Simulation summary

r²SCAN on HSE06 geometries gives the V_Si–V_O center in alpha-quartz silica in P3_221 (charge -1, spin 1/2, about C1 symmetry, nucleus: O with 1 Si at 1.59 Å, with the most spin) a ¹⁷O quadrupole coupling constant of -7.49 MHz and a net spin within the atom's Voronoi cell of 0.482 electrons.